First-principles data

compound; symmetry; case; functional; density of states within about 0.4 eV of the Fermi energy [states/eV per atom]; spin polarization near E_F [%]; total spin moment per cell [μ_B]; maximum site-projected spin moment [μ_B]
Co-Al compound Co7Al12; P-1; Zn_Al center (site 4 of 6), 1 of 24 replaced; DFT (PBEsol); 0.620; -4.55; 0.831; 0.246